Computed values

At the HSE06 + SOC level, mobile holes (h⁺) in monoclinic barium lanthanum silver oxide (BaLaAgO3) in P21/m, monoclinic shows a thermopower S with 1e+18 carriers/cm³ at 600 K of 807 μV K⁻¹, a thermopower S with 1e+19 carriers/cm³ at 600 K of 609 μV K⁻¹, a thermopower S with 1e+20 carriers/cm³ at 600 K of 410 μV K⁻¹ and a thermopower S with 1e+21 carriers/cm³ at 600 K of 209 μV K⁻¹.
According to DFT (r2SCAN), monoclinic Ba1 Ge3 O10 Y2 in P21/m, monoclinic (evaluated at temperature T = 300 K) has an ω at 50% κph accumulation of 49 cm⁻¹ and an ω at 90% κph accumulation of 186 cm⁻¹.
According to HSE06 + SOC, holes in BiMgO3 in P21/c has a thermopower S with 1e+18 carriers/cm³ at 600 K of 732 μV K⁻¹, a thermopower S with 1e+19 carriers/cm³ at 600 K of 534 μV K⁻¹, a thermopower S with 1e+20 carriers/cm³ at 600 K of 336 μV K⁻¹ and a thermopower S with 1e+21 carriers/cm³ at 600 K of 146 μV K⁻¹.
According to DFT (r2SCAN), monoclinic Al1 B12 C2 in Cm, monoclinic (evaluated at temperature T = 600 K) has a median free path of the heat carriers of 58 nm, a median velocity of the phonons responsible for heat conduction of 7.8 km/s and a median relaxation time τ of the heat carriers of 5.9 ps.
According to DFT (r2SCAN), monoclinic barium calcium copper fluoride (Ba2CaCu3F14) in C2/c, monoclinic has a cV(298 K) of 0.557 J/(g K).
According to HSE06 + SOC, electrons in BaZrO3 in Imma has a maximum power factor divided by relaxation time at 300 K with a Seebeck coefficient magnitude of at least 100 μV/K of 12 ×10¹⁰ W/(m K² s).
At the DFT (r2SCAN) level, beta-cerium disulfide (evaluated at temperature T = 600 K) shows an a-axis phonon thermal conductivity κph of 1.5 W m⁻¹ K⁻¹, a lattice thermal conductivity along the b axis of 1.2 W m⁻¹ K⁻¹ and a lattice part of the thermal conductivity along c of 1.6 W m⁻¹ K⁻¹.
According to HSE06 + SOC, mobile holes (h⁺) in monoclinic lanthanum orthoborate has a thermopower S with 1e+18 carriers/cm³ at 600 K of 660 μV K⁻¹, a thermopower S with 1e+19 carriers/cm³ at 600 K of 462 μV K⁻¹, a thermopower S with 1e+20 carriers/cm³ at 600 K of 268 μV K⁻¹ and a thermopower S with 1e+21 carriers/cm³ at 600 K of 104 μV K⁻¹.